Calculated properties

We ran DFT (r2SCAN) on L12 FePd3 and found that its electrons per atom (filled shells, Fe 3d) is 6.3, its band centre from the Fermi level (filled shells, Fe 3d) is -4.13 eV, its electrons per atom (filled shells, Pd 4d) is 9.3 and its band centre from the Fermi level (filled shells, Pd 4d) is -3.00 eV. When Ag4BiF10 (I4/m) is calculated with DFT (r2SCAN), the electrons per atom (filled shells, F 2p) is 5.6 and the band centre from the Fermi level (filled shells, F 2p) is -3.40 eV. When La2Cu2SnGe (P-6m2) is calculated with DFT (r2SCAN), the electrons per atom (filled shells, La 5d) is 2.0, the band centre from the Fermi level (filled shells, La 5d) is -2.46 eV, the electrons per atom (filled shells, La 4f) is 0.2, the band centre from the Fermi level (filled shells, La 4f) is -1.69 eV, the electrons per atom (filled shells, Cu 3d) is 9.7 and the band centre from the Fermi level (filled shells, Cu 3d) is -3.25 eV. We ran r2SCAN+rVV10 on KYHgCl6 (P-31c) and found that its electrons per atom (filled shells, K 3p) is 6.0, its band centre from the valence band top (filled shells, K 3p) is -11.14 eV, its electrons per atom (filled shells, Y 4d) is 1.6, its electrons per atom (filled shells, Hg 5d) is 10, its band centre from the valence band top (filled shells, Hg 5d) is -4.86 eV and its electrons per atom (filled shells, Cl 3p) is 5.5. We ran r2SCAN+rVV10 on C12H17NO5S (P-1) and found that its electrons per atom (filled shells, N 2p) is 4.1, its band centre from the valence band top (filled shells, N 2p) is -4.08 eV, its electrons per atom (filled shells, S 3p) is 1.7 and its band centre from the valence band top (filled shells, S 3p) is -6.41 eV. We ran DFT (r2SCAN) on BaPd9Ge2 (I41/amd) and found that its electrons per atom (filled shells, Ge 4p) is 2.6 and its band centre from the Fermi level (filled shells, Ge 4p) is -4.34 eV. We ran DFT (r2SCAN) on BaTiO3 (P21/m) and found that its electrons per atom (filled shells, Ba 5p) is 5.9, its band centre from the valence band top (filled shells, Ba 5p) is -10.27 eV, its electrons per atom (filled shells, Ti 3d) is 2.1, its band centre from the valence band top (filled shells, Ti 3d) is -2.29 eV, its electrons per atom (filled shells, O 2p) is 5.1 and its band centre from the valence band top (filled shells, O 2p) is -1.56 eV. When Bi2MgVO6 (P21/c) is calculated with r2SCAN+U, the electrons per atom (filled shells, Bi 6s) is 1.8, the band centre from the valence band top (filled shells, Bi 6s) is -9.09 eV, the electrons per atom (filled shells, Bi 6p) is 1.3, the band centre from the valence band top (filled shells, Bi 6p) is -4.67 eV, the electrons per atom (filled shells, V 3d) is 2.9 and the band centre from the valence band top (filled shells, V 3d) is -3.35 eV.